a single H trapped at an O vacancy in amorphous Ga–Zn–O with an Ga:Zn cation ratio of 5:1 (mean across sites) was studied in DD-PBE0 + transition-state theory with r2SCAN prefactors (remark: a learned potential made the glass; not checked against measurements), where its order of magnitude (log10) of the per-second rate of the lowest-barrier hop from H on metal to hydroxyl at 100 °C, charge +1 equals -3.6, its order of magnitude (log10) of the per-second rate of the lowest-barrier hop from H on metal to hydroxyl at 250 °C, charge +1 equals 1.1 and its order of magnitude (log10) of the per-second rate of the lowest-barrier hop from H on metal to hydroxyl at 400 °C, charge +1 equals 3.8.
Within HSE06 on r2SCAN geometries, Cu diffusion via vacancies in HfB2 (space group No. 191) (substitutional on the Hf site, paired with V_Hf) (remark: not checked against measurements; an upper bound; a hybrid on so coarse a k-mesh is unreliable in a metal; activation energies built on it missed their lab check) is found to have an Em in the (001) plane of 4.61 eV.